Q: What does DFT (r2SCAN) give for Al$_{3}$Au$_{6}$La (space group P1, #1)?
A: The colour CIELAB (L*) is 82, the colour CIELAB (a*) is 1, the colour CIELAB (b*) is 4 and the colour CIELAB (C*) is 4.